Calculated properties

Crystal, Symmetry, System, Theory, Ionization energy [eV]
(110)-oriented Y3AsO6 surface, #36, "terminated by Y over O, from the bulk band edges", HSE06, 5.60
natrotantite (Na2Ta4O11), -, "(10-14) slab, terminated by 2 O over Ta2O, from the bulk band edges", HSE06, 8.58
CaZrO3, R-3, "(0001) surface, ending in Ca over 3 O, from the bulk band edges", HSE06, 5.16
(310)-oriented PdSe2O5 surface, #15, "terminated by Se (out of SeO2) over 2 O, O, 2 O (out of SeO2) and Pd2Se2, from the bulk band edges", HSE06, 6.39
(110)-oriented GeVO4 surface, #65, "terminated by O over V, from the bulk band edges", HSE06, 8.02
(103)-oriented AgCuCdSiSe4 surface, #82, "terminated by Ag over Se, from the bulk band edges", r²SCAN, 5.21
PtSe2 (platinum diselenide), #166, "(0001) slab, terminated by Se over Pt, Se and Se, from the bulk band edges", HSE06, 5.10
(010)-oriented SrIn2Se4 surface, #70, "terminated by a half layer of Sr over Se, from the bulk band edges", HSE06, 4.97
(114)-oriented PbZr3O8 surface, #121, "terminated by O (out of 3 O) over O, a half layer of O and 2 Zr, from the bulk band edges", HSE06, 8.51
K4Ru(NO2)6, R-3, "(10-11) surface, ending in O over KO, from the bulk band edges", r²SCAN, 5.73
(001)-oriented GdBi2O4I surface, #123, "terminated by a half layer of I over Bi, from the bulk band edges", HSE06, 7.15
(001)-oriented CaNiCoF6 surface, #102, "terminated by 2 F over Co, from the bulk band edges", r2SCAN+U, 6.42
(110)-oriented CaMg3SiN4 surface, #88, "terminated by Ca over Ca and N, from the bulk band edges", HSE06, 3.95
Al2GeSe, I-42d, "(101) surface, ending in half a plane of Al over Se, from the bulk band edges", r²SCAN, 5.14
BaLa2O4, Pnma, "(100) surface, ending in half a plane of Ba over O, from the bulk band edges", HSE06, 4.27
Ba3SrNb2O9, P63/m, "(0001) surface, ending in half a plane of Sr over 3 O, from the bulk band edges", r²SCAN, 3.61